{"compound": "clean W(110)", "system": "reaction MoOCl4 → MoOCl3* + Cl* at a full inhibitor layer of trimethoxy(propyl)silane (bound by Si(nPr)(OMe)3 → SiC5H13O2* + CH2O* + ½ H2; 2.0 per nm²), supercell area of 1.48 nm²", "method": "r2SCAN+rVV10", "remark": "the inhibitors move aside, over an unknown barrier", "q_Bader of the reacting W atom at the transition state [e]": -0.01, "q_Bader of the reacting Mo atom at the transition state [e]": 2.12, "q_Bader of the reacting Cl atom at the transition state [e]": -0.67}